Calculated properties

| compound | space group | method | result |
|---|---|---|---|
| OsBe₄Si | F4̄3m | r2SCAN meta-GGA | Bader partial charge averaged over Os sites -4.87 e; Bader partial charge averaged over Be sites 1.54 e; Bader partial charge averaged over Si sites 0.18 e |
| ZrTi2AuC | P4/mmm | r2SCAN meta-GGA | Ti–C nearest-neighbor distance 2.10 angstrom; Zr–C nearest-neighbor distance 2.24 angstrom; Zr–Au nearest-neighbor distance 2.97 angstrom |
| Zr₂Rh₃Zn₂ | C2/m | r2SCAN meta-GGA | elastic stiffness C44 43.0 GPa; elastic stiffness C55 62.3 GPa; elastic stiffness C66 50.3 GPa; elastic stiffness C15 19.4 GPa; elastic stiffness C25 12.7 GPa; elastic stiffness C35 19.8 GPa |
| AuICl2 | Pnma | r²SCAN+rVV10 | Au–Cl nearest-neighbor distance 2.30 angstrom; Au–I nearest-neighbor distance 2.67 angstrom |
| Ba2Ag2SeSF2 | P4mm | r²SCAN + spin-orbit coupling | r2SCAN+SOC band gap 1.76 eV |
| Sr₂PtGa₄Ge₃ | P4̄m2 | r2SCAN meta-GGA | hyperbolic bandwidth 0.06 eV; absorptive part ε_2 of the interband dielectric function averaged from 800 to 2500 nm 32 |
| La₂Ir₄InGe₃ | P4̄m2 | r2SCAN meta-GGA | electron occupation of the 5d subshell per lanthanum atom 2.1; barycentre of the filled part of the La 5d band referenced to the Fermi energy -2.86 eV; electron occupation of the 4f subshell per lanthanum atom 0.2; barycentre of the filled part of the La 4f band referenced to the Fermi energy -1.95 eV; electron occupation of the 5d subshell per iridium atom 8.1; barycentre of the filled part of the Ir 5d band referenced to the Fermi energy -2.83 eV |
| TiSnAs | P4/nmm | r2SCAN meta-GGA | CIELAB lightness 76; CIELAB a* 0.00; CIE 1976 b* coordinate -2; chroma in the CIE L*a*b* colour space 2 |
| Li2CoSiO4 | Pna21 | r²SCAN+U | Bader partial charge averaged over Li sites 0.90 e; Bader partial charge averaged over Co sites 1.35 e; Bader partial charge averaged over Si sites 3.30 e; Bader partial charge averaged over O sites -1.61 e |
| Y2NiRh | P21/m | r2SCAN meta-GGA | PDOS(E_F) of yttrium 4d orbitals per eV per atom of Y 0.56; PDOS(E_F) of nickel 3d orbitals per eV per atom of Ni 0.36; PDOS(E_F) of rhodium 4d orbitals per eV per atom of Rh 0.29 |
| C15 ThRu₂ | - | r2SCAN meta-GGA | total spin magnetization with SOC 0.12 μB per formula unit |
| Mn2RuSe4 | C2/m | r2SCAN meta-GGA | PDOS(E_F) of manganese 3d orbitals per eV per atom of Mn 0.19; PDOS(E_F) of ruthenium 4d orbitals per eV per atom of Ru 0.57; PDOS(E_F) of selenium 4p orbitals per eV per atom of Se 0.31 |
| Ba₆HfO₈ | Fm3̄m | r2SCAN meta-GGA | band gap pressure coefficient 22.6 meV/GPa; theoretical change in band gap per unit volumetric strain -1.82 eV; theoretical volume deformation potential of the minimum direct band gap -1.82 eV; bulk modulus (K) 80.6 GPa |
| Ca₃OsN₃ | Cmcm | r2SCAN meta-GGA | theoretical band gap with SOC 0.00 eV |
| Li₂PtF₆ | P4₂/mnm | r2SCAN meta-GGA | Pt–F nearest-neighbor distance 1.94 angstrom; Li–F nearest-neighbor distance 1.99 angstrom |
| RbBaCrF6 | Imma | r²SCAN+U | electron occupation of the 2p subshell per fluorine atom 5.7; F 2p-band center vs. VBM (occupied states) -3.23 eV |